Calculated properties

With r²SCAN on HSE06 geometries, we obtain for the complex formed by a substitutional Ga impurity at the Al site and interstitial N in wurtzite AlN (charge +2, spin 1/2, about C1 symmetry, nucleus: Ga with 3 N at 1.86 to 1.87 Å, part of the defect, 2.44 Å from the atom with the most spin) a quadrupole coupling eQVzz/h of ⁶⁹Ga of 105 MHz and a net spin on the atom (in its Voronoi cell) of -0.001 electrons.

Calculations on PF3 adsorbed on tetragonal MoSi2(110) with mixed Mo/Si termination with r²SCAN+rVV10//rev-vdW-DF2 (remark: the same calculation in rev-vdW-DF2 missed its lab check) yield an adsorption energy (negative if bound) of -2.00 eV and a formation energy (against HF(g), PH3(g) and H2(g)) of -3.39 eV.

With harmonic transition-state theory on r²SCAN+rVV10//rev-vdW-DF2, we obtain for the reaction HCl* → Cl* + H* on Al-terminated Al3Ta(110) precovered with 9.3 C per nm² (1.4 nm² cell) (remark: the same calculation in rev-vdW-DF2 missed its lab check on clean surfaces' barriers; the surface itself rearranges; an adsorbed state may be short-lived; the layer has a lower arrangement that the search missed; the barrier may be far too high, as the path may not begin at the reactant's lowest pose; the layer rearranges into a higher form than its reference, and a lower one may exist; the search may have missed a lower arrangement of the layer; may include a further rebuilding of the surface) a log10 of the forward rate constant in s⁻¹ (200 °C) of 9.3, a log10 of the forward rate constant in s⁻¹ (300 °C) of 9.8 and a log10 of the forward rate constant in s⁻¹ (400 °C) of 10.1.

Calculations on the complex formed by a substitutional Hf impurity at the Zr site and a substitutional N impurity at the O site in m-ZrO2 (charge 0, spin 1/2, on the O site with 3 Zr at a mean 2.09 Å, about C1 symmetry, nucleus: O with 3 Zr at 2.04 to 2.17 Å, 2.79 Å from the atom with the most spin) with r²SCAN on HSE06 geometries (remark: this charge is never the stable one; the sign means little, as η is near 1) yield a quadrupole coupling eQVzz/h of ¹⁷O of -0.80 MHz.

With ωB97M-V/SMD//B3LYP-D4 with 12 explicit outer waters and a learned potential's vibrations, we obtain for the aqueous conversion of [Ba(C2H4O7P2)(H2O)4]²⁻ (capped trigonal prismatic, singlet, ligand bound by 3 phosphoryl O, protonated at alcohol O) to [Ba(C2H4O7P2)(H2O)6]²⁻ (dodecahedral, singlet, ligand bound by 2 phosphoryl O, protonated at alcohol O) (balanced by liquid water; ligand, in any protonation state: 1-hydroxyethane-1,1-diphosphonate) (remark: not checked against measurements; unsure by about 10 kJ/mol) a standard Gibbs energy change at 25 °C of 13.0 kJ/mol.

With r²SCAN, we obtain for an O atom (bonded to 1 In, 2 Ga and 1 Zn; 2.86 Å from the defect) at an O vacancy holding two H (charge 0; as two H on metals; the missing O was bonded to 1 In, 1 Ga and 1 Zn; nearest metals Zn at 1.8 Å, Ga at 2.1 Å, In at 2.6 Å, Ga at 3.1 Å and Ga at 3.2 Å) in amorphous indium gallium zinc oxide with an atomic ratio of In:Ga:Zn = 1:2:1 (remark: not checked against measurements; a learned potential made the glass; with the core hole its sign may differ) an initial-state O 1s binding-energy shift (relative to its element's mean in the defect-free film) of 0.39 eV and an initial-state O 1s binding-energy shift (relative to the same atom without the defect) of 0.11 eV.

Calculations on Al on Ga's site next to Li on Ga's site in β-Ga2O3 (space group C2/m) (charge 0, spin 1, on the Ga site with 4 O at a mean 1.84 Å and the Ga site with 6 O at a mean 2.00 Å, about C1 symmetry, nucleus: Ga with 4 O at 1.81 to 1.90 Å, 4.69 Å from the atom with the most spin) with HSE06 yield a quadrupole coupling eQVzz/h of ⁶⁹Ga of -23.6 MHz, a field-gradient asymmetry η of 0.86, a net spin on the atom (in its Voronoi cell) of -0.007 electrons, a net s spin on the atom (in its PAW sphere) of -0.005 electrons, a net p spin on the atom (in its PAW sphere) of -0.010 electrons and a net d spin on the atom (in its PAW sphere) of 0.005 electrons.

With PBEsol ΔSCF on r²SCAN+rVV10 geometries, we obtain for a surface Ti atom (bonded to 4 O, and to N of the adsorbate; 0.9 Å below the adsorbate-free surface's top heavy atom) beside the adsorbed product of the step Hf(NMe2)3* → Hf(NMe2)2* + NMe2* (earlier: Hf(NMe2)4 dissociates at its bond to NMe2) on bare anatase TiO2(101) (coverage 0.86 per nm²) (remark: its lab check passed, but had no case like this; its calibration, in a metal, may not carry over; the product may have lower forms; less sure, as electrons probably drifted into a level that the hole pulls down; less sure for a transition metal in a compound) a core-level Ti 2p3/2 binding energy (from the vacuum level of the adsorbate-free surface, calibrated to one measured line) of 462.27 eV.

Calculations on the reaction C2H4(g) → C2H4* (addition to dangling bonds; one C atom bonds to each site) at two top atoms that face each other across a trough (bare Ge and bare Ge) on otherwise H-covered Ge(110) (1.36 nm² cell) with transition-state theory on rev-vdW-DF2//r²SCAN+rVV10 (remark: r2SCAN+rVV10 missed its lab check on barriers) yield a log10 of the rate of crossing the barrier in s⁻¹ (from the gas at 1 Torr, per free site, 400 °C) of 4.6, a log10 of the rate of crossing the barrier in s⁻¹ (from the gas at 1 Torr, per free site, 500 °C) of 4.3, a log10 of the rate constant of crossing the barrier in s⁻¹ (from the adsorbed state, 300 °C) of 11.6, a log10 of the rate constant of crossing the barrier in s⁻¹ (from the adsorbed state, 400 °C) of 11.8 and a log10 of the rate constant of crossing the barrier in s⁻¹ (from the adsorbed state, 500 °C) of 11.9.

With r²SCAN+rVV10 on rev-vdW-DF2 geometries, we obtain for an ordered monolayer of the alkene C12H7F17 (Si-H* + R-CH=CH2 → Si-CH2CH2R*, R = 1H,1H,2H,2H-perfluorodecyl) on H-passivated Si(110) surface with one H per top-layer Si (molecules packed at 2.39 per nm², 1 to a cell) (remark: not checked against measurements) a reaction energy per molecule (from the uncoated surface and the gas, negative if favourable) of -2.23 eV.

Calculations on the reactant complex of the gas-phase oxidative addition Cu(acac) + SiH2Cl2 → Cu(SiH2Cl)(acac)Cl (singlet; acac: acetylacetonate) with ωB97X-D3(BJ) yield a Si-Cl distance (bond that the reaction breaks) of 2.17 Å, a Si-Cl Mayer bond order (bond that the reaction breaks) of 0.86, a Cu-Si distance (bond that the reaction forms) of 3.23 Å, a Cu-Si Mayer bond order (bond that the reaction forms) of 0.00, a Cu-Cl distance (bond that the reaction forms) of 2.23 Å and a Cu-Cl Mayer bond order (bond that the reaction forms) of 0.54.

Calculations on the band of the umbrella of CH3 bonded to Si (3 modes per cell) at the reacting site after the step SiMe3(NMe2) → SiMe3* + NMe2* on Al(111) with no preadsorbed species (lateral cell size 1.1 nm²) with rev-vdW-DF2 (remark: such values missed their lab check in r2SCAN+rVV10; the product may have lower forms) yield a harmonic wavenumber (intensity-weighted mean) of 1217 cm-1.

Calculations on the dissociation of adsorbed HCOOH into HCOO* and H* on Rh(211) bearing 1.7 hexafluoroacetylacetonate per nm² (1.78 nm² cell, hfac: hexafluoroacetylacetonate) with harmonic transition-state theory on r²SCAN+rVV10//rev-vdW-DF2 (remark: the same calculation in rev-vdW-DF2 missed its lab check on clean surfaces' barriers; the layer has a lower arrangement that the search missed; the search may have missed a lower arrangement of the layer; the slab's lower magnetic state isn't used) yield a log10 of the forward rate constant in s⁻¹ (200 °C) of 9.5, a log10 of the forward rate constant in s⁻¹ (300 °C) of 10.1, a log10 of the forward rate constant in s⁻¹ (400 °C) of 10.6 and a log10 of the backward rate constant in s⁻¹ (300 °C, per site at unit coverages) of 2.7.

With HSE06, we obtain for the complex formed by a substitutional S impurity at the O site and interstitial O in alpha-quartz SiO2 (ground-state configuration in each charge state) (remark: not checked against measurements) a change in formation energy at a hydrostatic volume change of -1.5% (charge -2, Fermi level at the valence band top) of 187 meV, a change in formation energy at a hydrostatic volume change of +1.5% (charge -2, Fermi level at the valence band top) of -185 meV, a change in formation energy at +2% biaxial strain in the (001) plane (charge -2, Fermi level at the valence band top) of -484 meV, a change in formation energy at -1% strain under uniaxial stress along [100] in the most favourable orientation (charge -2, Fermi level at the valence band top) of 66 meV and a change in formation energy at +1% strain under uniaxial stress along [100] in the most favourable orientation (charge -2, Fermi level at the valence band top) of -174 meV.

With PBEsol on r²SCAN+rVV10 geometries, we obtain for a shorted capacitor of wurtzite Al0.67Sc0.33N (0001) between Mo(110) electrodes (8 cation planes thick, ordered alloy with zigzag chains of the rarer cation, bcc Mo strained to fit the film, single domain, with Mg in place of all the outermost cations at its top interface) (remark: not checked against measurements; an interface reacted) a difference between the polarities in the two interfaces' mean electron barrier (polarized up minus down) of -0.51 eV and an energy difference between the polarities (polarized up minus down) of 0.81 J/m².

Calculations on a freestanding (0001) thin film (t = 3.01 nm) of Ti (space group P6_3/mmc) (13-layer slab at 300 K, current in the [11-20] direction, from site projections within atomic spheres) with r²SCAN (remark: magnetic here, unlike the bulk, perhaps spuriously; functionals differ widely on its moments) yield a share of the ballistic conductance (layer 1 from the top) of 7.3 %, a share of the ballistic conductance (layer 2 from the top) of 7.1 %, a share of the ballistic conductance (layer 3 from the top) of 7.8 %, a share of the ballistic conductance (layer 4 from the top) of 7.4 %, a share of the ballistic conductance (layer 5 from the top) of 8.2 % and a share of the ballistic conductance (layer 6 from the top) of 8.0 %.

With ωB97M-V//r²SCAN+rVV10, we obtain for the ligand transfer F* + HCOOH → HCOO* + HF, which hands HCOO to a top Al atom (originally bonded to 2 O and 2 F) on amorphous Al2O3 (7.2 F nm⁻²) (lateral cell area of 1.11 nm²) (remark: not checked against measurements; one patch of a glass that a learned potential made; the ligand ends on another atom; the surface is metastable, as it has a lower form) a reaction energy (from the separated reactants to the separated products) of 0.01 eV.

With DD-RSH-CAM, we obtain for a substitutional W impurity at the Mg site in normal spinel MgAl2O4 a zero phonon line (hole capture at charge +1) of 5.76 eV, a relaxation energy (hole capture at charge +1) of 1.85 eV, a mean phonon energy (hole capture at charge +1) of 67 meV, a lower bound on the Huang Rhys factor (hole capture at charge +1) of 27.5, a classical barrier to nonradiative capture (hole capture at charge +1) of 2.07 eV and an emission peak if radiative (hole capture at charge +1) of 3.91 eV.

Calculations on the aqueous cleavage of the Si-O bond of SiF-O at a corner of the cube Si8O12, whose other corners bear H (a cluster model of SiO2) by HF (3 further explicit waters, etchant at 1 mol/L, associative path) with PBE0-D3(BJ)/SMD//B3LYP-D4 (remark: this method missed its lab check) yield a Gibbs energy of the reactant complex relative to the separated reactants (25 °C) of 31.3 kJ/mol, a Gibbs energy of the first transition state relative to the separated reactants (Si-F forms and 2 H transfers, 25 °C) of 67.5 kJ/mol, a Gibbs energy of the first intermediate relative to the separated reactants (adduct, 25 °C) of 46.7 kJ/mol, a Gibbs energy of the second transition state relative to the separated reactants (H transfer, 25 °C) of 55.8 kJ/mol, a Gibbs energy of the second intermediate relative to the separated reactants (adduct, 25 °C) of 57.8 kJ/mol and a Gibbs energy of the third transition state relative to the separated reactants (Si-O breaks, 25 °C) of 60.2 kJ/mol.

With ωB97X-D3(BJ), we obtain for the transition state for gas-phase ligand exchange between PtF6 and SiH2Cl2 to give PtClF5 and SiH2ClF (triplet pathway, step 2 of 2) a magnitude of the imaginary frequency of 122 cm-1, a total Hirshfeld charge on the first reactant's atoms of -0.24 e and a net spin population on the first reactant's atoms of 1.06.

Calculations on an extra Bi atom in amorphous Ru70Ta30 (relaxed from the largest voids, mean over sites) with PBEsol on r²SCAN geometries (remark: not checked against measurements; a learned potential made the glass) yield a solution energy (against bulk Bi) of 1.58 eV and a solution energy at the easiest hop's saddle (against bulk Bi) of 3.28 eV.

Calculations on the surface reaction NiCl2_ads → NiCl_ads + Cl_ads on NiSi(010) terminated by both Ni and Si atoms (axis convention b < a < c) with rev-vdW-DF2 (remark: the saddle has no imaginary mode on a rigid slab; it probably has a faster way to split) yield a Ni-Cl distance in the transition state (breaking bond) of 2.88 Å, a net Bader charge on the adsorbate in the transition state of -1.29 e and a zero-point correction to the forward barrier of 0.00 eV.

Calculations on an N atom (in F2N; bonded to 2 F, and to Pd of the surface) of reacted NF3 (split into F2N (on Pd) and F (on Pd)) on bare (111)-oriented palladium surface (coverage 0.95 × 10¹⁴ cm⁻²) with r²SCAN ΔSCF on r²SCAN+rVV10 geometries (remark: not checked against measurements; other products may be lower) yield a core-level N 1s binding-energy shift (relative to N bonded to 3 F in gaseous NF3, after adding the adsorbate-free surface's work function) of -8.23 eV, an initial-state part of the N 1s shift (relative to N bonded to 3 F in gaseous NF3, after adding the adsorbate-free surface's work function) of -2.88 eV and a final-state (screening) part of the N 1s shift (relative to N bonded to 3 F in gaseous NF3, after adding the adsorbate-free surface's work function) of -5.35 eV.

With RPBE+D4, we obtain for substitutional Ru on a Ti site at the C54 TiSi2(001)/bilayer graphene coincidence interface (solute coverage 1 atom/0.59 nm², coincidence of 1:4 surface cells, twist angle 0.1°, in-plane strain in graphene of -2.8% and -3.4%, axes ordered a < b < c) (remark: not checked against measurements; an idealized interface, with no sites tried inside the graphene) a segregation energy from a substitutional site in bulk TiSi2 (negative if bound) (most stable site) of -0.06 eV.

With RPBE ΔSCF on r²SCAN+rVV10 geometries, we obtain for a C atom (bonded to H, O and 2 C; one of 4 alike) of intact adsorbed Ti(OiPr)4 on clean C54-TiSi2(001) slab (coverage 0.64 × 10¹⁴ cm⁻²) (remark: its lab check passed, but had no case like this; the thin slab distorts; the surface is metastable, as it has a lower form) a core-level C 1s binding energy (from the Fermi level, calibrated to one measured line) of 286.36 eV.

With RPBE on rescaled rev-vdW-DF2 geometries, we obtain for subsurface interstitial H under the ferromagnetic Ni(111) surface (H in its lowest-energy position at 2.15–4.3 Å depth, 2.1 atoms nm⁻²) an absorption energy (H taken from gaseous ½ H2, negative if exothermic) of 0.28 eV.

Calculations on the Al–vacancy pair in cubic diamond (C) (charge 0, spin 1/2, about Cs symmetry, nucleus: Al with 6 C at 1.98 to 2.06 Å, part of the defect, 2.06 Å from the atom with the most spin) with PBEsol on HSE06 geometries (remark: the isotropic part lacks core polarization) yield an isotropic ²⁷Al hyperfine coupling a of -35.0 MHz and an axial ²⁷Al hyperfine coupling b (A∥ = a + 2b) of 1.14 MHz.

With CCSD(T)//ωB97X-D3(BJ), we obtain for the gas-phase protolysis TaF3I2 + HI → TaF2I3 + HF (remark: the same calculation in ωB97M-V missed its lab check on transition metals' reaction enthalpies) a reaction enthalpy at 298 K of 31.4 kJ/mol.

Calculations on Cl trapped at a vacancy of C in NbC (space group Fm-3m) (Cl next to 6 Nb and 12 C) with r²SCAN yield a shortest Cl-Nb distance of 2.53 Å, a shortest Cl-C distance of 3.18 Å and a distance of Cl from the nearest ideal C site (a vacated one) of 0.00 Å.

Calculations on the band of the antisymmetric N-H stretch of weakly hydrogen-bonded NH2 bonded to Si (6 modes per cell) at the reacting site before the step N-H* + HfBr4 → N-HfBr3* + HBr on β-Si3N4(0001) (NH2: 6.0 nm⁻², NH: 6.0 nm⁻²) (lateral cell size 1.5 nm²) with PBEsol (remark: not checked against measurements) yield an infrared intensity (per cell, field normal to the surface) of 46 km/mol.

With r²SCAN, we obtain for the Ni-doped Σ13 (510)[001] symmetric tilt GB in fcc Cu (dopant on Cu site, 1.02 dopant atoms/nm²) (remark: the solute's site lies off the boundary plane) a shortest Ni-Cu distance of 2.43 Å, a Bader charge of the Ni solute of -0.07 e and an expansion normal to the boundary, relative to the clean one of -0.01 Å.

Calculations on the reaction MoCp(CO)2(NO)* → Mo(cyclo[CCHCHCHCH])(CO)2(NO)* + H* on Mo(321) precovered with 10.8 H per nm² (1.67 nm² cell) with rev-vdW-DF2 yield a C-H distance in the transition state (breaking bond) of 1.58 Å, a magnitude of the transition state's imaginary frequency (rigid slab) of 1025 cm-1, a net Bader charge on the adsorbate in the transition state of -3.69 e and a zero-point correction to the forward barrier of -0.18 eV.